DFT (r2SCAN) predicts that La2 N3 Si1 [Cmce, no. 64] has a mean Bader charge on lanthanum atoms of 1.69 e, a mean Bader charge on silicon atoms of 3.12 e and a mean Bader charge on nitrogen atoms of -2.17 e.

DFT (r2SCAN) gives the 193Ir nuclear gamma resonance (NGR) spectrum of Ir1 Ni14 Zn1 [Amm2, no. 38] an Ir Mössbauer shift δ (w.r.t. Ir metal) of 0.93 mm/s.